PbZrBa₂O₆ (#225), -1.5% (111) biaxial strain
functional: PET-OMat-S (machine-learned potential)
volume: 15.5 Å^3/atom

ordered CdSe₀.₄Te₀.₆ (#119), at 4 GPa
functional: PBEsol
volume: 29.7 Å^3/atom

Zn₃SeTe₂ (#119), -1.2% [001] uniaxial strain
functional: Stillinger-Weber (force field)
volume: 26.4 Å^3/atom

LaBiAl2O6 (I-42m)
functional: PBE
volume: 11.1 Å^3/atom

Ge₃S₂Se (#164)
functional: PET-OMAD-S (machine-learned potential)
volume: 19.8 Å^3/atom

ordered Bi₂Se₀.₇₅S₀.₂₅ (#156), +2.4% [0001] uniaxial strain
functional: PET-OMAD-S (machine-learned potential)
volume: 29.9 Å^3/atom

vacancy-ordered double perovskite SnRb₂Br₆ (#225)
functional: PET-OMat-S (machine-learned potential)
volume: 37.3 Å^3/atom

Al₃In₂NP₄ (#160), at 2 GPa
functional: LDA
volume: 19.4 Å^3/atom